{"compound": "monoclinic hafnia", "system": "Sc_Hf-Mg_Hf pair, charge -1, atom: Mg with 7 O at 2.03 to 2.30 Å, part of the defect", "method": "r2SCAN meta-GGA", "QTAIM atomic charge of Mg in the ground state [e]": 1.71}
{"compound": "lanthanum-doped cubic SrTiO3 (space group Pm-3m), 6.25% Sr-site substitution, 1.0×10²¹ cm⁻³", "system": "periodically repeated neutral dopants, lattice constants fixed at the undoped r2SCAN values, no SOC", "method": "HSE06 on r2SCAN geometries", "remark": "not checked against measurements", "computed band gap of the pristine host [eV]": 3.306}
{"compound": "clean aluminum (111) surface", "system": "reaction OMe* → H2C=O* + H* (ligand's decomposition on a metal; following MeOH → OMe* + H), surface supercell of 1.10 nm²", "method": "RPBE//r2SCAN+rVV10", "activation barrier [eV]": 1.92, "ΔE‡_rev [eV]": 0.96}
{"compound": "O dangling bond (backed by one Si) with added OH near the interface of SiO2 on Si(001) (model 2)", "system": "a-SiO2 side of interface 2, d = 3.8 Å", "method": "r2SCAN meta-GGA", "remark": "one site in one model; shallow levels aren't counted; a lower structure may be missing", "stable charge state throughout the Si band gap [e]": 0.00}
{"compound": "gaseous SiH2Me2", "system": "name: dimethylsilane", "method": "binary-encounter-Bethe (BEB) theory on Hartree-Fock orbitals with an ωB97M-V threshold", "remark": "this method missed its lab check", "peak total electron-impact ionisation cross-section [Å²]": 9.81}
{"compound": "m-zirconium dioxide", "system": "Ti_Zr-Ge_Zr pair, charge +1, spin 1/2, about C1 symmetry, nucleus: O with 1 Ti at 2.02 Å, 2 Zr at 2.23 to 2.35 Å and 1 O at 2.30 Å, with the most spin", "method": "r2SCAN on HSE06 geometries", "remark": "a lower, rearranged state exists; in a test radical the isotropic part was over 25% off the all-electron value", "isotropic part of the ¹⁷O hyperfine tensor [MHz]": -96.1, "¹⁷O anisotropic HFCC A_aniso (A∥ = A_iso + 2A_aniso) [MHz]": -103}
{"compound": "pristine cobalt (0001) substrate", "system": "surface Co atom (bonded to 9 Co, and to O of the adsorbate; 0.1 Å above the adsorbate-free surface's top heavy atom) beside intact adsorbed tricarbonyl(1,3-cyclohexadiene)ruthenium, areal coverage of 1.19 per square nanometer", "method": "PBEsol ΔSCF on r2SCAN+rVV10 geometries", "remark": "its lab check passed, but had no case like this; about the mean of a spin-split line", "EB(Co 2p3/2) − EB(substrate Co 2p3/2) [eV]": -0.24}
{"compound": "t-phase Hf0.5Zr0.5O2 (space group P42/nmc) with 6.25 cation% Sr and 6.25 cation% W", "system": "relaxed lattice parameters and positions (zero stress), one Hf14Zr14Sr2W2O64 SQS, no configurational averaging", "method": "r2SCAN+rVV10", "remark": "the tetragonal cell is distorted, and is tetragonal only on average", "density ρ [g/cc]": 8.110, "effective frequency of the polar lattice vibrations [cm⁻¹]": 216}
{"compound": "reaction of WH2(O)F2 with H2 to form WH3(O)F and HF in the gas phase", "method": "transition-state theory with Eckart tunneling on PBE0-D3(BJ)//ωB97X-D3(BJ) (ωB97X-V for some structures)", "remark": "the same calculation in ωB97M-V missed its lab check on rates", "decadic logarithm of the reaction rate constant in cm³ per molecule per second at 100 °C in the high-pressure limit": -26.1, "decadic logarithm of the reaction rate constant in cm³ per molecule per second at 200 °C in the high-pressure limit": -23.2, "decadic logarithm of the reaction rate constant in cm³ per molecule per second at 300 °C in the high-pressure limit": -21.2, "decadic logarithm of the reaction rate constant in cm³ per molecule per second at 400 °C in the high-pressure limit": -19.9}
{"compound": "β-silicon nitride", "space_group": "P63/m, No. 176", "system": "Hg_Si, charge -1, spin 1/2, about Cs symmetry, nucleus: Hg with 4 N at 2.07 to 2.16 Å, part of the defect, 2.16 Å from the atom with the most spin", "method": "HSE06 hybrid DFT", "remark": "the isotropic part lacks core polarization", "principal ¹⁹⁹Hg hyperfine coupling smallest in magnitude [MHz]": -709, "intermediate-magnitude principal value of the ¹⁹⁹Hg hyperfine tensor [MHz]": -1133, "¹⁹⁹Hg principal hyperfine constant A3 (largest in magnitude) [MHz]": -1206}
{"compound": "w-aluminum nitride", "system": "C_N, RTA at 300 K, 1×10²⁰ cm⁻³ defects in the +5 charge state, C displaced on relaxation into an interstitial–vacancy-like pair, without phonon–carrier scattering", "method": "r2SCAN + T-matrix and Boltzmann transport", "remark": "this method missed its lab check on dopants that give free carriers; the defect's scattering is probably a little low", "phonon frequency f_50 at 50% of the accumulated κph [THz]": 2.4, "phonon mean free path Λ corresponding to a normalized cumulative thermal conductivity of 50% [nm]": 680}
{"compound": "surface reaction cyclo[C(CH2CH3)(SiH)CHCHCHCH](ads) → cyclo[C(CH2CH3)(Si)CHCHCHCH](ads) + H(ads) on CoSi2(110) with mixed Co/Si termination", "method": "rev-vdW-DF2", "remark": "this method missed its lab check", "barrier height from the adsorbed reactant to the transition state [eV]": 0.54}
{"compound": "H_i in a-In-Sn-O (In:Sn = 9:1)", "system": "sample #1, 153 atoms", "method": "r2SCAN + transition-state theory", "remark": "a learned potential made the glass; the activation energy is too high, to judge by measurements on In-Ga-Zn oxides", "log10 of the defect diffusivity in cm²/s, charge +1, 100 °C": -17.8, "log10 of the defect diffusivity in cm²/s, charge +1, 200 °C": -14.5, "log10 of the defect diffusivity in cm²/s, charge +1, 300 °C": -12.4, "log10 of the defect diffusivity in cm²/s, charge +1, 400 °C": -10.8}
{"compound": "reaction [CH3][N]1[SiH]2[N]([CH3])[C]12[CH3]* → cyclo[C(CH3)(NCH3)N(CH3)SiH]* on Ni/Si-terminated NiSi(010) (axes b < a < c)", "method": "rev-vdW-DF2", "remark": "not checked against measurements; a pose with a barely broken bond is lower", "reaction energy relative to isolated adsorbed species, without coadsorbate interactions [eV]": 0.43}
{"compound": "amorphous In-Ga mixed oxide with a molar In-to-Ga ratio of 3:1", "system": "O atom (bonded to 4 In; 2.73 Å from the defect) at an O vacancy (charge 0; the missing O was bonded to 3 In and 1 Ga; nearest metals In at 1.8 Å, In at 2.0 Å, Ga at 2.1 Å, In at 2.7 Å and Ga at 3.7 Å)", "method": "LAK on r2SCAN geometries", "remark": "such values missed their lab check; a learned potential made the glass; it may ionize in a larger cell", "¹⁷O quadrupolar coupling constant C_Q [MHz]": 6.29}
{"compound": "single W adatom on monolayer h-BN under 1.5% of biaxial tension", "method": "transition-state theory on r2SCAN+rVV10", "remark": "this method missed its lab check on barriers; the search for paths was incomplete; functionals disagree on its spin; the prefactor is assumed, and may be tenfold off; only a scale, as the barrier is under 3 kT", "adatom hop rate per path along the easy diffusion direction at 25 °C [s⁻¹]": 3.7e+12, "adatom hop rate per path along the easy diffusion direction at 100 °C [s⁻¹]": 5.2e+12, "adatom hop rate per path along the easy diffusion direction at 250 °C [s⁻¹]": 8.2e+12, "adatom hop rate per path along the easy diffusion direction at 400 °C [s⁻¹]": 1.1e+13}
{"compound": "SiHCl3 adsorbed on Si-terminated tetragonal MoSi2(112) precovered with 2.4 (CH3)3CN per nm²", "system": "1.65 nm² cell", "method": "RPBE//rev-vdW-DF2", "remark": "the same calculation in rev-vdW-DF2 missed its lab check on clean surfaces; the clean surface's cell may differ in width", "change in E_ads with respect to the pristine surface (positive = less strongly bound) [eV]": -0.03}
{"compound": "amorphous oxide with a metal composition of In:Ga:Zn = 10:1:1", "system": "O atom (bonded to 2 In, 1 Ga and 1 Zn; 3.55 Å from the defect) at interstitial H (charge -1; as a hydroxyl; nearest metals In at 2.5 Å, In at 2.6 Å, In at 2.7 Å, In at 2.7 Å and In at 3.0 Å)", "method": "HSE06 on r2SCAN geometries", "remark": "such values missed their lab check; a learned potential made the glass; it may ionize in a larger cell; metals trap two of the electrons, and in HSE06 such forms are almost never as stable as charge +1; includes a lasting rearrangement of the glass", "¹⁷O quadrupolar coupling constant C_Q [MHz]": 2.33}
{"compound": "amorphous In-Zn oxide (In:Zn = 1:2)", "system": "In atom (bonded to 5 O and 1 H; to 5 O without the defect; 1.92 Å from the defect) at interstitial H (charge -1; as H on metal; nearest metals Zn at 1.9 Å, In at 1.9 Å, Zn at 1.9 Å, Zn at 3.2 Å and Zn at 3.2 Å)", "method": "r2SCAN meta-GGA", "remark": "not checked against measurements; a learned potential made the glass; usually not the lowest form at this charge; includes a lasting rearrangement of the glass; without the cell's charged background, about 0.2 eV higher per unit of positive charge; with the core hole its sign may differ", "initial-state ΔBE(In 1s) vs. the In mean in the defect-free film [eV]": 0.17, "change in the atom's initial-state In 1s binding energy on introducing the defect [eV]": 0.12}
{"compound": "Fe on W's site beside O on Se's site in free-standing monolayer 2H-WSe2", "method": "dielectric-dependent range-separated hybrid r2SCAN", "remark": "a charge is only barely stable; such values missed their lab check", "(-2/-1) thermodynamic transition level above the valence band edge [eV]": 2.45, "(-2/-1) thermodynamic transition level below the conduction band edge [eV]": 0.13, "defect level ε(-1/-2) with respect to the vacuum level [eV]": -3.32}
{"compound": "amorphous In-Ga mixed oxide with a molar In-to-Ga ratio of 1:2", "system": "H atom (neighbours Ga at 1.66 Å (which has 4 O), In at 2.10 Å (6 O); nearest O at 2.53 and 2.60 Å) at an O vacancy holding one H (charge 0; as H on metal; the missing O was bonded to 2 In and 2 Ga; nearest metals Ga at 1.7 Å, Ga at 2.3 Å, In at 2.4 Å, In at 2.6 Å and Ga at 3.6 Å)", "method": "LAK on r2SCAN geometries", "remark": "a learned potential made the glass; it may ionize in a larger cell; this form is never the stable one in HSE06", "s-projected atomic spin population (PAW sphere) [electrons]": 0.002}
{"compound": "non-crystalline Al2O3 on top of a single WSe2 monolayer", "system": "O atom (bonded to 2 Al at 1.71 to 1.75 Å with an angle of 132°; 0.0 Å from the defect's centre; 1.3 Å into the amorphous Al2O3 from the interface) at an O dangling bond (backed by two Al) (charge -1; 1.3 Å into the amorphous Al2O3 from the interface) in a stack", "method": "PBEsol ΔSCF on HSE06+D3(BJ) geometries", "remark": "atoms' shifts narrowly missed their lab check; one small model of the interface", "O 1s core-electron binding energy shift (ΔCEBE), zeroed at the interior average of the amorphous Al2O3 film without the defect [eV]": -2.17, "oxygen 1s chemical shift excluding final-state screening, referred to the average photoemission line inside the amorphous Al2O3 film without the defect [eV]": -1.66, "O 1s CLS, screening part (ref. mean line inside defect-free a-Al2O3) [eV]": -0.51}
{"compound": "bare α-Al2O3(0001)", "system": "reaction SiH2(NEt2)2 → SiH2(NEt2)* + NEt2* (dissociative adsorption), simulation cell of area 1.37 nm²", "method": "r2SCAN+rVV10", "remark": "the saddle may be that of another motion", "TS bond length of the new Si-O bond [angstrom]": 1.75, "TS bond length of the new N-Al bond [angstrom]": 1.81, "TS bond length of the scissile Si-N bond [angstrom]": 2.97}
{"compound": "ZB indium phosphide", "system": "S_P-N_P pair, charge +1, Cs symmetry, local vibrational mode: the 3rd highest of 3", "method": "r2SCAN meta-GGA", "harmonic wavenumber [cm⁻¹]": 417, "ω_harm (64-site cell, 1 k-point) [cm⁻¹]": 414, "harmonic vibrational frequency with the defect's ¹⁴N replaced by ¹⁵N [cm⁻¹]": 404}